Simulation summary

Task: estimate the DFT (PBEsol) result for BiSb$_{3}$Si$_{6}$S$_{18}$ [P3, No. 143].
Answer: effective mass of electrons 0.74 m_0

Q: What does rVV10 give for a two-dimensional structure of Sc$_{2}$O$_{2}$ClBr [Pmm2, No. 25] (layer count 3)?
A: The effective mass of electrons is 1.20 m_0.

Q: What does DFT-LDA give for Ga$_{2}$Te$_{5}$ [C2/m, No. 12] (remark: doubtful: the gap is so narrow that the bands may be inverted)?
A: The effective mass of electrons is 0.37 m_0.

Task: estimate the DFT (r2SCAN) result for SnGe$_{4}$Si [Cm, No. 8] (remark: doubtful).
Answer: effective mass of electrons 0.13 m_0